First-principles data

formula  symmetry  case  theory  proportion of selenium p states at the bottom of the conduction band of a free-standing single layer [%]  proportion of tellurium s states at the bottom of the conduction band of a free-standing single layer [%]  proportion of tellurium p states at the bottom of the conduction band of a free-standing single layer [%]
TeSe2  P-3m1, #164  orbitals: Se Te  r2SCAN+D4  31  0.00  55